We ran ωB97X-D3(BJ) on the homogeneous gas reaction in which WO2Cl2 and SiH(CH3)3 swap ligands to yield WH(O)2Cl and SiCl(CH3)3 and found that its d(W–H) of the new bond in the first product is 1.72 Å, its Mayer bond order of the new W-H bond in the first product is 0.97, its Hirshfeld partial charge on the W atom of the first product is 0.77 e, its distance between the newly bonded Si and Cl atoms in the second product is 2.08 Å, its MBO of the newly formed Si–Cl bond in product 2 is 1.09 and its Hirshfeld atomic charge of Si in the second reaction product is 0.39 e.

We ran ωB97X-D3(BJ) on the transition state of the gas-phase ligand exchange WH2Cp2 + Al(N(CH3)2)3 → WH(N(CH3)2)Cp2 + AlH(N(CH3)2)2 (singlet path) and found that its r_W–H (breaking bond) is 2.38 Å, its Mayer bond order of the breaking W–H bond is 0.27, its r_Al–N (breaking bond) is 1.87 Å, its Mayer bond order of the breaking Al–N bond is 0.77, its bond-forming W···N distance is 2.86 Å and its Mayer bond order between the bond-forming W and N atoms is 0.26.